Within LDA, monoclinic CaAu3Sn3(010) (P2_1/m) (7.0 Å film) (remark: doubtful: it includes the strain energy of another functional's geometry) is found to have a surface formation energy of 0.8 J/m^2.
monoclinic MnCo4Pd(110) (P2/m) (4.4 Å film) was studied in HSE06, where its workfunction equals 4.2 eV.
MgPdGa (I4mm) was studied in MACE-MPA-0 (machine-learned potential), where its C44 equals 54.72 GPa and its VRH Poisson's ratio equals 0.338.
orthorhombic YCuO3(010) (Pbcm) (18.2 Å film) was studied in MACE-MPA-0 (machine-learned potential), where its surface formation energy equals 1.1 J/m^2.
Within HSE06, KTe (P63/mmc) is found to have a theoretical lowest direct band-gap energy E_dir of 1.503 eV.
Within HSE06, a Co-for-Ni substitution in hexagonal Y5NiPb3 (P6_3/mcm) (1 in 4) is found to have a substitution energy of 1.1 eV.
Pb substituting for Ag in Pt3Ag (I4/mmm) (20% Pb) was studied in PBEsol, where its D(E) averaged from about 0.4 eV below to about 0.4 eV above EF equals 1.071 states/eV per atom.
Within vdW-DF3-opt1, a neutral Sb monovacancy (8-fold site) in orthorhombic BaCaZnSb2 (Cmc2_1) (30-atom cell, from the pure elements) (remark: doubtful: it includes the strain energy of another functional's geometry) is found to have a defect formation enthalpy ΔHf of 2.9 eV.
orthorhombic barium hafnium sulfide(001) (Pnma) (10.4 Å film) was studied in PBEsol (remark: doubtful: the cells may differ in a second way, such as a distortion that only some of them made, so their differences needn't come from the stated change), where its electron affinity (EA) equals 4.7 eV.
orthorhombic YAsO (Imm2) was studied in SevenNet-l3i5 (machine-learned potential), where its lowest zone-center optical phonon frequency (negative if imaginary) equals 60.98 cm⁻¹.
tetragonal Mg2LaPt2(100) (I4/mmm) (10.2 Å film) was studied in LDA (remark: doubtful), where its D(E) averaged from about 0.2 eV below to about 0.2 eV above EF equals 0.384 states/eV per atom.
Within GAM, the (101) surface of Ir5ZnAl4 (P4/mmm) (11.7 Å film) is found to have a theoretical Eg of 0.0 eV.
Within PBE0@PBE, the (010) surface of Ge6TeSe5 (Cm) (11.9 Å film) is found to have an electron affinity (EA) of 3.7 eV.
orthorhombic Cd8La2LiZn (Pmm2) was studied in vdW-DF2, where its D(E) averaged from about 0.4 eV below to about 0.4 eV above EF equals 0.538 states/eV per atom.
Within BEEF-vdW, tetragonal Mg4Pt5Al (P4/mmm) is found to have a D(E) averaged from about 0.4 eV below to about 0.4 eV above EF of 0.248 states/eV per atom.
orthorhombic VCr2C2 (Cmc2_1) was studied in r2SCAN, where its formation enthalpy equals -0.2 eV/atom.
A Mn-for-Fe substitution in trigonal Sr3RuFe2O9 (P-3m1) (1 in 6) was studied in HSE06, where its cell spin magnetic moment equals 29 μ_B and its maximum spin magnetic moment on a single atom equals 3.989 μ_B.
A neutral Sn-on-Te antisite (next to 1 Ca, 3 Pb and 2 Sn) in CaPb2SnTe4 (P2/m) (32-atom cell) was studied in LDA (remark: doubtful), where its cell spin magnetic moment equals 0.288 μ_B and its maximum spin magnetic moment on a single atom equals 0.096 μ_B.
A Sb-for-S substitution (site 4 of 8) in trigonal WMo2VS8 (P3m1) (1 in 24) was studied in PBEsol+DMFT, where its max. long-lived d moment (PM state) equals 0.561 μ_B and its largest instantaneous d-shell moment m_inst equals 1.884 μ_B.
The (100) surface of Ca4Sb2N (I4/mmm) (9.5 Å film) was studied in r2SCAN, where its surface formation energy equals 0.8 J/m^2.
A neutral In monovacancy (6-fold site) in orthorhombic CsIn3 (F222) (24-atom cell) was studied in r2SCAN+SOC (remark: doubtful: a label or description may not fit the structure that was computed), where its theoretical occupied-unoccupied gap equals 0.000 eV.
MgPd5Zn2 (I4/mmm) was studied in PET-OMAD-S (machine-learned potential), where its lowest zone-center optical phonon frequency (negative if imaginary) equals 108.1 cm⁻¹.
Within r2SCAN, the neutral B interstitial in monoclinic Pt2Ni6Ge3Si5 (Pm) (32-atom cell, from the pure elements) is found to have a defect formation enthalpy ΔHf of 1.8 eV.
Within LDA, tetragonal Ti8AgAuGa6 (I4/mmm) is found to have a theoretical Eg of 0.0 eV.